Relaxed structures from a DFT study of these cases:
- a 2-atom Pt cluster on bare NiAl(110)
- a single Pt adatom on bare NiAl(110)
- a 3-atom Pt cluster on bare NiAl(110)
- a 4-atom Pt cluster on bare NiAl(110)
- a 5-atom Pt cluster on bare NiAl(110)
- a 6-atom Pt cluster on bare NiAl(110)

They can include metastable forms and reference structures, such as a clean host or a free molecule. Learned potentials proposed many of the starting structures, and made any amorphous part.

A slab (Al32Ni32Pt3, net moment 0.7 μB), relaxed in r2SCAN+rVV10 with the first 32 atoms held:
67
Lattice="11.4299 0 0 -5.7149 8.0822 0 0 0 24.6" pbc="T T F"
Al 1.429 0 2
Al 4.286 0 2
Al 7.144 0 2
Al 10.001 0 2
Ni 0 2.021 2
Ni 2.858 2.021 2
Ni 5.715 2.021 2
Ni 8.572 2.021 2
Al -1.429 4.041 2
Al 1.429 4.041 2
Al 4.286 4.041 2
Al 7.144 4.041 2
Ni -2.858 6.062 2
Ni 0 6.062 2
Ni 2.858 6.062 2
Ni 5.715 6.062 2
Ni 0 0 4.021
Ni 2.858 0 4.021
Ni 5.715 0 4.021
Ni 8.572 0 4.021
Al -1.429 2.021 4.021
Al 1.429 2.021 4.021
Al 4.286 2.021 4.021
Al 7.144 2.021 4.021
Ni -2.858 4.041 4.021
Ni 0 4.041 4.021
Ni 2.858 4.041 4.021
Ni 5.715 4.041 4.021
Al -4.286 6.062 4.021
Al -1.429 6.062 4.021
Al 1.429 6.062 4.021
Al 4.286 6.062 4.021
Al 1.436 0.033 6.035
Al 4.279 0.032 6.035
Ni -0.037 1.999 6.032
Ni 5.752 1.999 6.032
Ni 8.573 1.989 6.011
Al -1.456 4.042 5.997
Al 1.321 4.041 6.025
Al 4.394 4.041 6.024
Al 7.171 4.041 5.997
Ni -2.858 6.093 6.011
Ni -0.036 6.084 6.032
Ni 5.751 6.084 6.032
Al 1.436 8.05 6.035
Al 4.279 8.05 6.035
Ni 2.857 2.053 6.051
Ni 2.858 6.029 6.052
Ni 2.859 4.04 7.692
Ni 0 0 7.936
Ni 5.715 0 7.937
Ni -2.858 4.041 7.91
Ni 2.857 0.082 7.951
Ni -0.266 4.041 8.019
Ni 5.979 4.041 8.019
Ni 2.858 8.001 7.951
Al 7.19 1.963 8.153
Al 9.955 1.963 8.153
Al 1.365 2.071 8.207
Al 4.35 2.071 8.208
Al 1.366 6.012 8.207
Al 4.35 6.012 8.208
Al -4.241 6.12 8.153
Al -1.475 6.12 8.153
Pt 1.522 4.044 9.767
Pt 4.193 4.043 9.769
Pt 2.856 4.051 11.863

A slab (Al32Ni32Pt3), relaxed in RPBE with the first 32 atoms held:
67
Lattice="11.4299 0 0 -5.7149 8.0822 0 0 0 24.6" pbc="T T F"
Al 1.429 0 2
Al 4.286 0 2
Al 7.144 0 2
Al 10.001 0 2
Ni 0 2.021 2
Ni 2.858 2.021 2
Ni 5.715 2.021 2
Ni 8.572 2.021 2
Al -1.429 4.041 2
Al 1.429 4.041 2
Al 4.286 4.041 2
Al 7.144 4.041 2
Ni -2.858 6.062 2
Ni 0 6.062 2
Ni 2.858 6.062 2
Ni 5.715 6.062 2
Ni 0 0 4.021
Ni 2.858 0 4.021
Ni 5.715 0 4.021
Ni 8.572 0 4.021
Al -1.429 2.021 4.021
Al 1.429 2.021 4.021
Al 4.286 2.021 4.021
Al 7.144 2.021 4.021
Ni -2.858 4.041 4.021
Ni 0 4.041 4.021
Ni 2.858 4.041 4.021
Ni 5.715 4.041 4.021
Al -4.286 6.062 4.021
Al -1.429 6.062 4.021
Al 1.429 6.062 4.021
Al 4.286 6.062 4.021
Al 4.242 0.024 6.042
Al 7.188 4.018 6.042
Ni -2.857 6.062 6.046
Al 1.429 0.006 6.077
Ni 0 2.021 6.054
Ni 8.578 1.981 6.135
Ni 2.852 2.061 6.135
Al -1.429 4.036 6.077
Al 1.413 4.062 6.109
Ni 5.732 6.03 6.104
Ni -0.017 6.094 6.104
Al 4.302 8.061 6.109
Al 7.153 0.001 6.183
Ni 5.715 2.021 6.167
Al 4.277 4.041 6.183
Ni 2.857 6.062 6.157
Ni 5.44 0.023 8.048
Ni 5.99 4.019 8.048
Ni 2.811 0.045 8.06
Ni -2.811 3.997 8.06
Ni -0.072 4.062 8.068
Ni -5.643 8.062 8.068
Ni 2.611 4.087 8.215
Ni 3.104 8.037 8.215
Al -1.373 2.017 8.29
Al 1.373 2.025 8.29
Al -1.515 6.05 8.288
Al 4.462 5.96 8.3
Al -4.2 6.074 8.288
Al 1.253 6.164 8.3
Al 7.202 1.958 8.371
Al 4.229 2.084 8.371
Pt 6.973 0.131 10.005
Pt 4.457 3.911 10.005
Pt 2.857 6.063 10.098

A slab (Al32Ni32Pt3), relaxed in RPBE with the first 32 atoms held:
67
Lattice="11.4299 0 0 -5.7149 8.0822 0 0 0 24.6" pbc="T T F"
Al 1.429 0 2
Al 4.286 0 2
Al 7.144 0 2
Al 10.001 0 2
Ni 0 2.021 2
Ni 2.858 2.021 2
Ni 5.715 2.021 2
Ni 8.572 2.021 2
Al -1.429 4.041 2
Al 1.429 4.041 2
Al 4.286 4.041 2
Al 7.144 4.041 2
Ni -2.858 6.062 2
Ni 0 6.062 2
Ni 2.858 6.062 2
Ni 5.715 6.062 2
Ni 0 0 4.021
Ni 2.858 0 4.021
Ni 5.715 0 4.021
Ni 8.572 0 4.021
Al -1.429 2.021 4.021
Al 1.429 2.021 4.021
Al 4.286 2.021 4.021
Al 7.144 2.021 4.021
Ni -2.858 4.041 4.021
Ni 0 4.041 4.021
Ni 2.858 4.041 4.021
Ni 5.715 4.041 4.021
Al -4.286 6.062 4.021
Al -1.429 6.062 4.021
Al 1.429 6.062 4.021
Al 4.286 6.062 4.021
Al 1.436 0.033 6.112
Al 4.279 0.032 6.112
Ni -0.033 2.001 6.103
Ni 5.748 2.001 6.103
Ni 8.573 1.99 6.075
Ni 2.857 2.055 6.133
Al -1.452 4.041 6.075
Al 1.339 4.041 6.1
Al 4.376 4.041 6.099
Al 7.167 4.041 6.075
Ni 2.857 6.028 6.133
Ni -2.858 6.093 6.075
Ni -0.033 6.081 6.103
Ni 5.748 6.082 6.103
Al 1.436 8.05 6.112
Al 4.279 8.05 6.112
Ni 2.858 4.041 7.861
Ni 0 0 8.084
Ni 5.715 0 8.084
Ni 2.857 0.087 8.099
Ni -2.858 4.041 8.053
Ni 2.858 7.996 8.099
Ni -0.246 4.041 8.156
Ni 5.96 4.041 8.156
Al 7.191 1.963 8.308
Al 9.954 1.963 8.308
Al -4.239 6.12 8.308
Al -1.476 6.12 8.308
Al 1.366 2.076 8.391
Al 4.349 2.075 8.392
Al 1.367 6.008 8.391
Al 4.349 6.008 8.392
Pt 1.507 4.043 10.015
Pt 4.207 4.043 10.017
Pt 2.857 4.046 12.151

A slab (Al32Ni32Pt4), relaxed in r2SCAN+rVV10 with the first 32 atoms held:
68
Lattice="11.4299 0 0 -5.7149 8.0822 0 0 0 24.6" pbc="T T F"
Al 1.429 0 2
Al 4.286 0 2
Al 7.144 0 2
Al 10.001 0 2
Ni 0 2.021 2
Ni 2.858 2.021 2
Ni 5.715 2.021 2
Ni 8.572 2.021 2
Al -1.429 4.041 2
Al 1.429 4.041 2
Al 4.286 4.041 2
Al 7.144 4.041 2
Ni -2.858 6.062 2
Ni 0 6.062 2
Ni 2.858 6.062 2
Ni 5.715 6.062 2
Ni 0 0 4.021
Ni 2.858 0 4.021
Ni 5.715 0 4.021
Ni 8.572 0 4.021
Al -1.429 2.021 4.021
Al 1.429 2.021 4.021
Al 4.286 2.021 4.021
Al 7.144 2.021 4.021
Ni -2.858 4.041 4.021
Ni 0 4.041 4.021
Ni 2.858 4.041 4.021
Ni 5.715 4.041 4.021
Al -4.286 6.062 4.021
Al -1.429 6.062 4.021
Al 1.429 6.062 4.021
Al 4.286 6.062 4.021
Al 1.452 0.006 5.989
Al 4.262 0.007 5.99
Al 10.091 -0.001 6.012
Ni 2.858 2.051 6.008
Al -1.442 4.021 6.045
Al 7.154 4.022 6.041
Al 1.438 4.071 6.03
Al 4.278 4.071 6.028
Ni -2.856 6.033 6.023
Ni -0.023 6.046 6.037
Ni 5.737 6.048 6.041
Ni 2.857 6.079 6.049
Al 1.341 8.081 6.023
Ni 0.016 2.05 6.051
Ni 5.698 2.046 6.052
Ni 8.572 1.988 6.05
Ni 2.87 8.035 7.702
Ni 2.855 0.023 7.904
Ni 0.031 4.064 7.929
Ni 2.858 4.125 7.946
Ni 5.683 4.064 7.923
Ni 0.232 0.015 7.983
Ni 5.471 0.013 7.991
Ni -2.862 4.114 7.982
Al -1.353 1.983 8.19
Al 7.066 1.983 8.188
Al 1.479 2.083 8.151
Al 4.236 2.085 8.154
Al -4.261 6.053 8.159
Al -1.461 6.051 8.159
Al 1.372 6.107 8.272
Al 4.35 6.107 8.284
Pt 7.218 0.009 9.773
Pt 9.928 0.013 9.787
Pt 8.574 2.578 9.957
Pt 8.563 0.775 11.828

A slab (Al32Ni32Pt4), relaxed in r2SCAN+rVV10 with the first 32 atoms held:
68
Lattice="11.4299 0 0 -5.7149 8.0822 0 0 0 24.6" pbc="T T F"
Al 1.429 0 2
Al 4.286 0 2
Al 7.144 0 2
Al 10.001 0 2
Ni 0 2.021 2
Ni 2.858 2.021 2
Ni 5.715 2.021 2
Ni 8.572 2.021 2
Al -1.429 4.041 2
Al 1.429 4.041 2
Al 4.286 4.041 2
Al 7.144 4.041 2
Ni -2.858 6.062 2
Ni 0 6.062 2
Ni 2.858 6.062 2
Ni 5.715 6.062 2
Ni 0 0 4.021
Ni 2.858 0 4.021
Ni 5.715 0 4.021
Ni 8.572 0 4.021
Al -1.429 2.021 4.021
Al 1.429 2.021 4.021
Al 4.286 2.021 4.021
Al 7.144 2.021 4.021
Ni -2.858 4.041 4.021
Ni 0 4.041 4.021
Ni 2.858 4.041 4.021
Ni 5.715 4.041 4.021
Al -4.286 6.062 4.021
Al -1.429 6.062 4.021
Al 1.429 6.062 4.021
Al 4.286 6.062 4.021
Al 4.288 0 6.039
Ni 0 1.986 6.028
Ni 2.859 2.016 6.047
Ni 8.571 1.987 6.033
Al -1.429 4.026 5.987
Al 1.402 4.028 5.993
Al 7.171 4.028 5.994
Ni 5.696 6.044 6.05
Ni -2.855 6.076 6.004
Ni -0.005 6.074 6.007
Al -4.302 8.07 6.023
Al 1.444 8.068 6.018
Al 4.284 8.052 6.035
Ni 5.714 2.019 6.05
Al 4.286 4.034 6.126
Ni 2.879 6.041 6.052
Ni -2.789 4.023 7.904
Ni -0.069 4.021 7.904
Ni -2.919 7.954 7.926
Ni 0.067 7.955 7.923
Ni 2.887 8.013 7.944
Ni 5.685 8.01 7.948
Ni 2.586 4.038 7.966
Ni 5.986 4.042 7.966
Al 4.284 2.02 8.105
Al 9.999 1.974 8.129
Al -4.246 6.036 8.143
Al -1.427 6.033 8.124
Al 1.389 6.035 8.144
Al 1.305 1.996 8.212
Al 7.261 1.994 8.214
Al 4.28 5.984 8.288
Pt 4.292 3.921 9.692
Pt 2.824 1.313 9.907
Pt 5.734 1.308 9.908
Pt 4.283 2.398 11.745

A slab (Al32Ni32Pt4), relaxed in r2SCAN+rVV10 with the first 32 atoms held:
68
Lattice="11.4299 0 0 -5.7149 8.0822 0 0 0 24.6" pbc="T T F"
Al 1.429 0 2
Al 4.286 0 2
Al 7.144 0 2
Al 10.001 0 2
Ni 0 2.021 2
Ni 2.858 2.021 2
Ni 5.715 2.021 2
Ni 8.572 2.021 2
Al -1.429 4.041 2
Al 1.429 4.041 2
Al 4.286 4.041 2
Al 7.144 4.041 2
Ni -2.858 6.062 2
Ni 0 6.062 2
Ni 2.858 6.062 2
Ni 5.715 6.062 2
Ni 0 0 4.021
Ni 2.858 0 4.021
Ni 5.715 0 4.021
Ni 8.572 0 4.021
Al -1.429 2.021 4.021
Al 1.429 2.021 4.021
Al 4.286 2.021 4.021
Al 7.144 2.021 4.021
Ni -2.858 4.041 4.021
Ni 0 4.041 4.021
Ni 2.858 4.041 4.021
Ni 5.715 4.041 4.021
Al -4.286 6.062 4.021
Al -1.429 6.062 4.021
Al 1.429 6.062 4.021
Al 4.286 6.062 4.021
Al 7.122 0.025 6.028
Al 10.022 0.025 6.028
Ni 0.047 2.016 6.042
Ni 2.858 2.007 6.013
Ni 5.668 2.017 6.042
Al -1.356 4.038 6.011
Al 7.071 4.038 6.01
Al 1.47 4.058 5.994
Al 4.245 4.058 5.994
Ni 2.858 6.11 6.048
Al -4.263 8.057 6.015
Al -1.452 8.057 6.015
Ni 8.572 2.035 6.067
Ni -2.857 6.03 6.068
Ni 0.022 6.074 6.068
Ni 5.693 6.075 6.068
Ni -2.86 4.066 7.74
Ni 8.573 0.118 7.876
Ni 0.226 4.024 7.941
Ni 2.858 4.043 7.943
Ni 5.492 4.025 7.94
Ni -5.62 8.071 7.915
Ni -0.095 8.071 7.916
Ni -2.857 8.006 7.952
Al 1.494 1.978 8.158
Al 4.222 1.978 8.157
Al -1.317 2.061 8.168
Al 7.031 2.06 8.168
Al 1.413 6.079 8.211
Al 4.301 6.079 8.212
Al -1.397 6.002 8.26
Al 7.112 6.003 8.26
Pt -1.476 3.96 9.779
Pt 7.191 3.959 9.781
Pt 2.856 6.928 9.922
Pt 8.571 1.53 9.98

A slab (Al32Ni32Pt4, net moment 0.7 μB), relaxed in r2SCAN+rVV10 with the first 32 atoms held:
68
Lattice="11.4299 0 0 -5.7149 8.0822 0 0 0 24.6" pbc="T T F"
Al 1.429 0 2
Al 4.286 0 2
Al 7.144 0 2
Al 10.001 0 2
Ni 0 2.021 2
Ni 2.858 2.021 2
Ni 5.715 2.021 2
Ni 8.572 2.021 2
Al -1.429 4.041 2
Al 1.429 4.041 2
Al 4.286 4.041 2
Al 7.144 4.041 2
Ni -2.858 6.062 2
Ni 0 6.062 2
Ni 2.858 6.062 2
Ni 5.715 6.062 2
Ni 0 0 4.021
Ni 2.858 0 4.021
Ni 5.715 0 4.021
Ni 8.572 0 4.021
Al -1.429 2.021 4.021
Al 1.429 2.021 4.021
Al 4.286 2.021 4.021
Al 7.144 2.021 4.021
Ni -2.858 4.041 4.021
Ni 0 4.041 4.021
Ni 2.858 4.041 4.021
Ni 5.715 4.041 4.021
Al -4.286 6.062 4.021
Al -1.429 6.062 4.021
Al 1.429 6.062 4.021
Al 4.286 6.062 4.021
Al 1.452 0.006 5.99
Al 4.263 0.006 5.99
Al 7.049 0 6.023
Al 10.096 0 6.017
Ni 8.572 1.986 6.046
Ni 0.019 2.051 6.047
Ni 2.857 2.05 6.005
Ni 5.696 2.051 6.048
Al -1.441 4.021 6.042
Al 7.155 4.021 6.042
Al 1.438 4.073 6.027
Al 4.277 4.072 6.028
Ni -2.857 6.032 6.02
Ni -0.023 6.046 6.037
Ni 5.738 6.045 6.037
Ni 2.857 6.082 6.052
Ni 2.865 8.045 7.698
Ni 2.856 0.023 7.904
Ni 0.036 4.065 7.927
Ni 2.857 4.127 7.948
Ni 5.679 4.065 7.929
Ni 0.251 0.015 7.996
Ni 5.455 0.016 8.001
Ni -2.858 4.114 7.982
Al 1.48 2.085 8.147
Al 4.232 2.087 8.147
Al -1.35 1.985 8.18
Al 7.066 1.985 8.177
Al -4.256 6.052 8.151
Al -1.46 6.051 8.152
Al 1.369 6.114 8.265
Al 4.346 6.113 8.27
Pt 7.213 0.019 9.763
Pt 9.932 0.016 9.771
Pt 8.57 2.555 9.948
Pt 8.566 0.749 11.82

A slab (Al32Ni32Pt4), relaxed in RPBE with the first 32 atoms held:
68
Lattice="11.4299 0 0 -5.7149 8.0822 0 0 0 24.6" pbc="T T F"
Al 1.429 0 2
Al 4.286 0 2
Al 7.144 0 2
Al 10.001 0 2
Ni 0 2.021 2
Ni 2.858 2.021 2
Ni 5.715 2.021 2
Ni 8.572 2.021 2
Al -1.429 4.041 2
Al 1.429 4.041 2
Al 4.286 4.041 2
Al 7.144 4.041 2
Ni -2.858 6.062 2
Ni 0 6.062 2
Ni 2.858 6.062 2
Ni 5.715 6.062 2
Ni 0 0 4.021
Ni 2.858 0 4.021
Ni 5.715 0 4.021
Ni 8.572 0 4.021
Al -1.429 2.021 4.021
Al 1.429 2.021 4.021
Al 4.286 2.021 4.021
Al 7.144 2.021 4.021
Ni -2.858 4.041 4.021
Ni 0 4.041 4.021
Ni 2.858 4.041 4.021
Ni 5.715 4.041 4.021
Al -4.286 6.062 4.021
Al -1.429 6.062 4.021
Al 1.429 6.062 4.021
Al 4.286 6.062 4.021
Al 7.133 0.024 6.103
Al 10.012 0.024 6.103
Ni 0.036 2.019 6.122
Ni 2.858 2.007 6.08
Ni 5.679 2.019 6.122
Al -1.378 4.038 6.076
Al 7.093 4.038 6.075
Al 1.464 4.056 6.062
Al 4.252 4.056 6.063
Ni 0.019 6.073 6.149
Ni 2.858 6.102 6.135
Ni 5.696 6.074 6.149
Al -4.265 8.061 6.085
Al -1.449 8.061 6.085
Ni 8.573 2.034 6.172
Ni -2.857 6.035 6.155
Ni -2.86 4.057 7.897
Ni 8.573 0.091 8.036
Ni -5.628 8.073 8.048
Ni -0.087 8.072 8.048
Ni 0.192 4.028 8.054
Ni 2.858 4.046 8.072
Ni 5.526 4.028 8.052
Ni -2.857 8.007 8.094
Al 1.492 1.983 8.309
Al 4.224 1.983 8.309
Al -1.326 2.054 8.361
Al 7.041 2.053 8.362
Al -1.402 6.009 8.443
Al 7.117 6.01 8.444
Al 1.41 6.083 8.385
Al 4.306 6.083 8.384
Pt -1.46 3.98 10.011
Pt 7.173 3.98 10.014
Pt 8.573 1.511 10.225
Pt 2.859 6.885 10.162

A slab (Al32Ni32Pt4), relaxed in RPBE with the first 32 atoms held:
68
Lattice="11.4299 0 0 -5.7149 8.0822 0 0 0 24.6" pbc="T T F"
Al 1.429 0 2
Al 4.286 0 2
Al 7.144 0 2
Al 10.001 0 2
Ni 0 2.021 2
Ni 2.858 2.021 2
Ni 5.715 2.021 2
Ni 8.572 2.021 2
Al -1.429 4.041 2
Al 1.429 4.041 2
Al 4.286 4.041 2
Al 7.144 4.041 2
Ni -2.858 6.062 2
Ni 0 6.062 2
Ni 2.858 6.062 2
Ni 5.715 6.062 2
Ni 0 0 4.021
Ni 2.858 0 4.021
Ni 5.715 0 4.021
Ni 8.572 0 4.021
Al -1.429 2.021 4.021
Al 1.429 2.021 4.021
Al 4.286 2.021 4.021
Al 7.144 2.021 4.021
Ni -2.858 4.041 4.021
Ni 0 4.041 4.021
Ni 2.858 4.041 4.021
Ni 5.715 4.041 4.021
Al -4.286 6.062 4.021
Al -1.429 6.062 4.021
Al 1.429 6.062 4.021
Al 4.286 6.062 4.021
Al 1.448 0.004 6.064
Al 4.267 0.004 6.064
Ni 0.011 2.043 6.131
Ni 2.857 2.047 6.071
Ni 5.704 2.043 6.132
Ni 8.572 1.989 6.147
Al -1.44 4.021 6.113
Al 7.154 4.021 6.113
Al 1.437 4.067 6.102
Al 4.279 4.067 6.102
Ni -2.858 6.032 6.093
Ni -0.018 6.048 6.113
Ni 5.732 6.048 6.113
Ni 2.858 6.08 6.136
Al 1.361 8.08 6.087
Al 4.355 8.08 6.085
Ni 2.861 8.045 7.865
Ni 2.857 0.018 8.043
Ni 0.211 0.014 8.113
Ni 5.5 0.014 8.115
Ni -2.858 4.095 8.118
Ni 0.031 4.062 8.071
Ni 2.857 4.128 8.094
Ni 5.684 4.061 8.071
Al 1.479 2.079 8.3
Al 4.234 2.08 8.3
Al -4.259 6.051 8.307
Al -1.457 6.05 8.307
Al -1.362 1.987 8.384
Al 7.077 1.986 8.381
Al 1.373 6.108 8.466
Al 4.343 6.107 8.47
Pt 7.202 0.005 10.014
Pt 9.943 0.005 10.018
Pt 8.571 2.597 10.207
Pt 8.57 0.765 12.109

A slab (Al32Ni32Pt5), relaxed in r2SCAN+rVV10 with the first 32 atoms held:
69
Lattice="11.4299 0 0 -5.7149 8.0822 0 0 0 24.6" pbc="T T F"
Al 1.429 0 2
Al 4.286 0 2
Al 7.144 0 2
Al 10.001 0 2
Ni 0 2.021 2
Ni 2.858 2.021 2
Ni 5.715 2.021 2
Ni 8.572 2.021 2
Al -1.429 4.041 2
Al 1.429 4.041 2
Al 4.286 4.041 2
Al 7.144 4.041 2
Ni -2.858 6.062 2
Ni 0 6.062 2
Ni 2.858 6.062 2
Ni 5.715 6.062 2
Ni 0 0 4.021
Ni 2.858 0 4.021
Ni 5.715 0 4.021
Ni 8.572 0 4.021
Al -1.429 2.021 4.021
Al 1.429 2.021 4.021
Al 4.286 2.021 4.021
Al 7.144 2.021 4.021
Ni -2.858 4.041 4.021
Ni 0 4.041 4.021
Ni 2.858 4.041 4.021
Ni 5.715 4.041 4.021
Al -4.286 6.062 4.021
Al -1.429 6.062 4.021
Al 1.429 6.062 4.021
Al 4.286 6.062 4.021
Al 1.425 0.029 6.009
Al 4.251 0.002 6.006
Al 10.026 0.021 6.042
Ni 5.718 1.985 6.049
Al -1.498 4.034 5.97
Al 4.316 4.033 6.029
Al 7.114 4.023 5.983
Al 1.495 4.052 6.027
Ni -2.886 6.066 6.031
Ni -0.042 6.058 6.045
Ni 2.909 6.07 6.028
Ni 5.734 6.077 6.015
Ni 0.009 2.046 6.072
Ni 2.862 2.033 6.097
Ni 8.562 1.99 6.089
Al 1.45 8.063 6.054
Ni -0.072 4.02 7.731
Ni 2.791 0.032 7.918
Ni 0.07 0.096 7.949
Ni 5.78 4.025 7.931
Ni 8.42 4.041 7.901
Ni -0.081 8.004 7.872
Ni 8.686 0.043 7.991
Ni 3.067 4.117 8.028
Al 1.373 6.025 8.021
Al -4.282 6.1 8.14
Al 4.482 6.106 8.124
Al 7.18 1.997 8.228
Al 4.264 2.051 8.212
Al -1.548 6.034 8.211
Al -1.441 2.063 8.301
Al 1.47 2.101 8.3
Pt -1.41 4.104 9.832
Pt 1.261 4.11 9.811
Pt 2.87 6.266 9.812
Pt 5.698 1.193 9.921
Pt 0.006 6.596 10.014

A slab (Al32Ni32Pt5), relaxed in r2SCAN+rVV10 with the first 32 atoms held:
69
Lattice="11.4299 0 0 -5.7149 8.0822 0 0 0 24.6" pbc="T T F"
Al 1.429 0 2
Al 4.286 0 2
Al 7.144 0 2
Al 10.001 0 2
Ni 0 2.021 2
Ni 2.858 2.021 2
Ni 5.715 2.021 2
Ni 8.572 2.021 2
Al -1.429 4.041 2
Al 1.429 4.041 2
Al 4.286 4.041 2
Al 7.144 4.041 2
Ni -2.858 6.062 2
Ni 0 6.062 2
Ni 2.858 6.062 2
Ni 5.715 6.062 2
Ni 0 0 4.021
Ni 2.858 0 4.021
Ni 5.715 0 4.021
Ni 8.572 0 4.021
Al -1.429 2.021 4.021
Al 1.429 2.021 4.021
Al 4.286 2.021 4.021
Al 7.144 2.021 4.021
Ni -2.858 4.041 4.021
Ni 0 4.041 4.021
Ni 2.858 4.041 4.021
Ni 5.715 4.041 4.021
Al -4.286 6.062 4.021
Al -1.429 6.062 4.021
Al 1.429 6.062 4.021
Al 4.286 6.062 4.021
Al 1.507 0.006 6.009
Al 4.311 0.011 5.978
Al 7.128 0 5.985
Ni 8.57 2.019 6.034
Al -1.428 4.016 6.011
Al 1.379 4.016 5.978
Al 7.155 4.061 6.029
Ni -0.017 6.05 5.992
Ni -2.83 6.053 6.031
Al 4.213 8.064 6.026
Ni -0.01 1.988 6.057
Ni 2.882 2.052 6.062
Ni 5.714 2.067 6.063
Al 4.306 4.065 6.11
Ni 2.841 6.025 6.072
Ni 5.714 6.077 6.082
Ni 0.022 0.011 7.731
Ni -2.8 4.013 7.923
Ni -0.044 3.961 7.929
Ni 2.612 4.078 7.902
Ni 0.002 8.07 7.887
Ni 2.647 8.029 7.979
Ni -2.649 8.071 7.952
Ni 5.929 4.031 8.05
Al -1.389 6.015 8.148
Al 1.32 6.039 8.146
Al 4.34 2.001 8.166
Al 7.171 1.995 8.151
Al -4.16 6.115 8.188
Al 1.481 1.977 8.283
Al 9.952 1.962 8.258
Al 4.195 6.051 8.269
Pt 1.401 0.016 9.826
Pt 10.084 0.024 9.795
Pt 4.091 3.741 9.766
Pt 5.804 5.657 10.077
Pt 5.727 7.459 11.898

A slab (Al32Ni32Pt5), relaxed in r2SCAN+rVV10 with the first 32 atoms held:
69
Lattice="11.4299 0 0 -5.7149 8.0822 0 0 0 24.6" pbc="T T F"
Al 1.429 0 2
Al 4.286 0 2
Al 7.144 0 2
Al 10.001 0 2
Ni 0 2.021 2
Ni 2.858 2.021 2
Ni 5.715 2.021 2
Ni 8.572 2.021 2
Al -1.429 4.041 2
Al 1.429 4.041 2
Al 4.286 4.041 2
Al 7.144 4.041 2
Ni -2.858 6.062 2
Ni 0 6.062 2
Ni 2.858 6.062 2
Ni 5.715 6.062 2
Ni 0 0 4.021
Ni 2.858 0 4.021
Ni 5.715 0 4.021
Ni 8.572 0 4.021
Al -1.429 2.021 4.021
Al 1.429 2.021 4.021
Al 4.286 2.021 4.021
Al 7.144 2.021 4.021
Ni -2.858 4.041 4.021
Ni 0 4.041 4.021
Ni 2.858 4.041 4.021
Ni 5.715 4.041 4.021
Al -4.286 6.062 4.021
Al -1.429 6.062 4.021
Al 1.429 6.062 4.021
Al 4.286 6.062 4.021
Ni -0.053 2.027 6.044
Ni 2.908 2.027 6.043
Ni 5.748 2.022 6.019
Ni 8.541 2.022 6.02
Al 1.428 4.019 6.023
Al -1.492 4.053 6.003
Al 4.35 4.052 6.003
Al 7.144 4.069 6.015
Ni -0.001 6.025 6.044
Ni 2.859 6.024 6.044
Al -1.383 8.076 6.007
Al 1.429 8.055 6.013
Al 4.24 8.075 6.005
Al 1.429 0.027 6.079
Ni -2.874 6.101 6.092
Ni 5.731 6.1 6.091
Ni -0.12 3.983 7.842
Ni 2.976 3.98 7.841
Ni 3.078 0.046 7.944
Ni 11.207 0.043 7.941
Ni 5.801 4.1 7.944
Ni 8.488 4.1 7.944
Ni 0.065 8.068 7.943
Ni 2.795 8.068 7.942
Al 1.426 1.99 8.024
Al 1.43 6.044 8.142
Al 4.451 2.025 8.193
Al 7.145 2.036 8.15
Al 9.84 2.025 8.198
Al -1.45 6.087 8.228
Al 4.306 6.084 8.23
Al -4.287 6.186 8.289
Pt 1.426 0.186 9.776
Pt 0.007 2.549 9.914
Pt 2.854 2.54 9.909
Pt 0.014 5.226 9.938
Pt 2.841 5.216 9.939

A slab (Al32Ni32Pt5), relaxed in r2SCAN+rVV10 with the first 32 atoms held:
69
Lattice="11.4299 0 0 -5.7149 8.0822 0 0 0 24.6" pbc="T T F"
Al 1.429 0 2
Al 4.286 0 2
Al 7.144 0 2
Al 10.001 0 2
Ni 0 2.021 2
Ni 2.858 2.021 2
Ni 5.715 2.021 2
Ni 8.572 2.021 2
Al -1.429 4.041 2
Al 1.429 4.041 2
Al 4.286 4.041 2
Al 7.144 4.041 2
Ni -2.858 6.062 2
Ni 0 6.062 2
Ni 2.858 6.062 2
Ni 5.715 6.062 2
Ni 0 0 4.021
Ni 2.858 0 4.021
Ni 5.715 0 4.021
Ni 8.572 0 4.021
Al -1.429 2.021 4.021
Al 1.429 2.021 4.021
Al 4.286 2.021 4.021
Al 7.144 2.021 4.021
Ni -2.858 4.041 4.021
Ni 0 4.041 4.021
Ni 2.858 4.041 4.021
Ni 5.715 4.041 4.021
Al -4.286 6.062 4.021
Al -1.429 6.062 4.021
Al 1.429 6.062 4.021
Al 4.286 6.062 4.021
Al 7.126 0.023 6.024
Al 10.019 0.023 6.023
Ni 0.041 2.006 6.042
Ni 2.857 2.006 6.017
Ni 5.675 2.006 6.043
Al -1.348 4.037 6.013
Al 7.063 4.036 6.012
Al 1.46 4.051 5.997
Al 4.255 4.051 5.998
Ni 2.857 6.104 6.039
Al -4.264 8.058 6.013
Al -1.451 8.058 6.013
Ni 8.572 2.032 6.066
Ni -2.857 6.038 6.057
Ni 0.022 6.08 6.063
Ni 5.693 6.08 6.063
Ni -2.86 4.061 7.719
Ni 8.573 0.108 7.875
Ni 2.858 4.035 7.93
Ni -2.857 8.004 7.949
Ni -5.624 8.069 7.91
Ni -0.091 8.069 7.91
Ni 0.215 4.017 7.975
Ni 5.502 4.017 7.975
Al 1.489 1.974 8.159
Al 4.228 1.974 8.159
Al -1.331 2.06 8.188
Al 7.047 2.06 8.194
Al 1.414 6.071 8.197
Al 4.301 6.07 8.197
Al -1.394 5.998 8.266
Al 7.108 6 8.268
Pt -1.494 3.993 9.799
Pt 7.207 3.998 9.801
Pt 2.858 6.906 9.91
Pt 8.578 1.476 10.024
Pt 8.571 3.27 11.866
